Simulation summary

At the DFT (PBEsol) level, the (010) surface of Mg4Se3Te (Cm) (4.3 Å film) shows an ionization energy of 6.20 eV. According to DFT (PBE), a neutral O vacancy (next to 3 Mg and 1 Ti) in inverse spinel magnesium orthotitanate (Imma) (supercell of 28 atoms) has a mean outward relaxation of the nearest neighbours around the defect of 0.121 angstrom and a largest host-atom relaxation distance of 0.185 angstrom. At the DFT (PBEsol) level, a neutral C vacancy (next to 2 Nb and 4 Ti) in CNNbTi (I-4m2) (supercell of 32 atoms) shows a N(E) within ~0.4 eV of E<sub>F</sub> of 0.404 states/eV per atom. According to DFT (PBE), a neutral Cd vacancy in CdSe<sub>2</sub>Zn (P-4m2) (32 atoms per supercell, pure elements as reference) (remark: doubtful: it includes the strain energy of another functional's geometry) has an E<sub>f</sub> of 2.26 eV. According to DFT (PBE), a (001)-oriented surface of cotunnite-type lead fluoride (11.5 Å thick layer) has a surface energy γ of 0.20 J m⁻². According to DFT (PBE), Li2CoTiO4 (C2/m) has an average volume per atom of 9.2 Å³ per atom. According to DFT (LDA), GaSn (I-4m2) (remark: doubtful: it includes the strain energy of another functional's geometry) has a formation energy of 0.08 eV per atom. At the PBE+D3(BJ) level, a neutral Se interstitial in 2H-MoSe2 (P63/mmc) (24-atom cell, Se-rich) shows an E<sub>f</sub> of 3.94 eV. According to DFT (PBE), Co2NiSi6 (I4/mmm) has an average volume per atom of 12.9 Å³ per atom. According to DFT (PBE), Al<sub>2</sub>CS (P3m1) has an average volume per atom of 15.8 Å³ per atom. At the MS2 level, a thin film exposing the (101) face of Fe<sub>2</sub>LaP<sub>2</sub> (~7 Å thick, indexed on the ordered crystal's axes, outermost P replaced by Bi) shows a theoretical E<sub>gap</sub> of 0.00 eV. At the DFT (LDA) level, an atomically thin sheet of monoclinic ReMo2S5Se (Cm) (1 layer) (remark: doubtful) shows a workfunction of 4.11 eV. At the PET-OMat-S (machine-learned potential) level, BrClI<sub>2</sub>In<sub>4</sub> (Cm) shows an average volume per atom of 36.3 Å³ per atom. According to DFT (r2SCAN), Pd3PtSiGe3 (Imm2) has a mean Pt–neighbor distance (6 nearest neighbors) of 2.581 angstrom. According to DFT (PBEsol), a neutral In vacancy (site 2 of 3) in GaIn<sub>3</sub>O<sub>6</sub> (R3) (supercell of 40 atoms) has a mean outward relaxation of the nearest neighbours around the defect of 0.168 angstrom and a largest host-atom relaxation distance of 0.345 angstrom. According to PBE+D3(BJ), a 2D sheet of BiSb<sub>5</sub>Te<sub>9</sub> (Cm) (number of layers: 1) has a cleavage energy E<sub>cl</sub> of 0.46 J m⁻². According to SevenNet-l3i5+D3(BJ) (machine-learned potential), a 2D sheet of Bi<sub>2</sub>SeTe<sub>2</sub> (R-3m) (number of layers: 1) has a cleavage energy E<sub>cl</sub> of 0.41 J m⁻². According to DFT (r2SCAN), a (110)-oriented surface of α-molybdenum disilicide (I4/mmm) (6.8 Å thick layer) has a workfunction of 4.17 eV. When MoSi2 (I4/mmm) is measured, the work function is 4.5 eV (approximate mid-value of reported values). At the rev-vdW-DF2 level, the (010) surface of β-FeB (Pnma) (8.8 Å film) shows a workfunction of 5.14 eV. Measurements on FeB (Pnma) find a work function of 3.6 eV. According to DFT (r2SCAN), a 2D sheet of indium monotelluride (InTe) has a theoretical largest E<sub>g</sub> near the Fermi energy of 1.722 eV and a theoretical ε(lowest unoccupied) − ε(highest occupied) of 1.722 eV. According to RPBE, a 2D sheet of BiCl<sub>2</sub>O<sub>2</sub>Y (remark: doubtful: it includes the strain energy of another functional's geometry) has a mixing energy relative to isostructural BiOCl and YOCl sheets of 7.654 meV atom⁻¹. At the DFT (LDA) level, a (11-20)-oriented surface of CGeSi<sub>2</sub> (P3m1) (7.0 Å thick layer) (remark: doubtful: the gap is so narrow that the bands may be crossed or inverted) shows a theoretical lowest direct band-gap energy E<sub>dir</sub> of 0.254 eV. At the PBE+D3(BJ) level, a neutral Nb vacancy in VNbSe4 (P-6m2) (24-atom cell) shows a N(E) within ~0.4 eV of E<sub>F</sub> of 0.534 states/eV per atom, a degree of spin polarisation around E<sub>F</sub> of -14.09 %, a net magnetic moment of the simulation cell (spin only) of 3.16 μ_B and a max. atomic spin moment m<sub>s</sub> of 0.793 μ_B. At the DFT (PBE) level, a (001)-oriented surface of BPd<sub>3</sub> (Pnma) (12.1 Å thick layer) shows a N(E) within ~0.2 eV of E<sub>F</sub> of 0.381 states/eV per atom. According to DFT (PBE), a (11-20)-oriented surface of AlGa<sub>3</sub>N<sub>4</sub> (P3m1) (6.4 Å thick layer) has an ionization energy of 5.86 eV. According to rev-vdW-DF2, monoclinic Mo4SOSe3Te3 (Pm) has a formation energy of -0.57 eV per atom. At the PET-OMAD-S (machine-learned potential) level, the (11-20) surface of MgSnN2 (P-6m2) (7.5 Å film) shows a surface energy γ of 1.14 J m⁻². According to AM05, B20 nickel monosilicide has a N(E) within ~0.2 eV of E<sub>F</sub> of 0.331 states/eV per atom. At the DFT (PBE) level, Cs<sub>4</sub>SeTe<sub>5</sub> (Cm) shows a formation energy of -0.76 eV per atom. According to DFT (PBE), Al replacing Si in 3C-silicon carbide (1 out of 16) (remark: doubtful: it includes the strain energy of another functional's geometry) has an energy of substitution of 1.64 eV. At the PET-OMat-S (machine-learned potential) level, Hf<sub>2</sub>Ti<sub>7</sub> (Amm2) shows an average volume per atom of 18.3 Å³ per atom. At the DFT (PBEsol) level, a (11-20)-oriented surface of As<sub>2</sub>GaIn<sub>4</sub>Sb<sub>3</sub> (R3m) (4.4 Å thick layer) shows a theoretical E<sub>gap</sub> of 1.17 eV.